Simulation summary

## Hf3N4Zr (I4/mmm), neutral missing N atom (VN) (next to 4 Hf and 2 Zr), calculated in a cell of 32 atoms
PBE results
mean outward shift of the defect site's first shell of neighbours: 0.016 Å
largest shift of a host atom: 0.042 Å

## Ge3N8Si3 (R-3m), neutral missing Si atom (VSi), calculated in a cell of 28 atoms
PBEsol results
mean outward shift of the defect site's first shell of neighbours: 0.160 Å
largest shift of a host atom: 0.272 Å